Calculated properties

| Compound | Symmetry | Case | Theory | Minimum optical phonon frequency ω_min at the Γ point (imaginary modes negative) [cm^-1] |
|---|---|---|---|---|
| Hg4S3Te | P3m1 | - | Stillinger-Weber (force field) | 31.52 |
| AlGaMgSe4 | R3m | - | MACE-MPA-0 (machine-learned potential) | 35.62 |
| BN | P-6m2 | (0001)-plane biaxial strain: +3% | rVV10 | 52.59 |
| Cd2AsI | P3m1 | - | PBEsol+D3(BJ) | 28.03 |
| WTe2 | - | 2D sheet, in-plane εxx = εyy = +1% | DFT-PBEsol | 121.4 |
| InGaAl2N4 | P3m1 | - | DFT-PBE | 82.85 |
| tetragonal LaC2 | - | - | DFT (r2SCAN) | 282.1 |
| ZrCo2 | Fd-3m | - | DFT (r2SCAN) | 114.2 |
| RuOS | Pmn21 | - | SevenNet-l3i5 (machine-learned potential) | 123.2 |
| C | Fd-3m | +3.6% biaxial strain in the (001) plane, other dimensions held | PET-MAD-S 1.6 (machine-learned potential) | 1182 |
| WPd2NiSi2 | P3m1 | - | PET-OMat-S (machine-learned potential) | 94.30 |
| SnHfO4 | Cmmm | - | DFT-PBEsol | 118.0 |
| SnGeS2 | Pmn21 | P = 8 GPa | rVV10 | 50.14 |
| ZrMoN2 | P-6m2 | -0.5% biaxial strain in the (0001) plane | PET-OMAD-S (machine-learned potential) | 146.4 |
| Zr3Mg | Pm-3n | - | DFT (LDA) | 90.87 |
| Na2PtO2 | Immm | (001)-plane biaxial strain: +1.2% | DFT (LDA) | 139.1 |